Simulation summary

Task: estimate the r2SCAN+rVV10 result for GaAg2TlTe4 in I-4.
Answer: net magnetic moment 0.0 μB per atom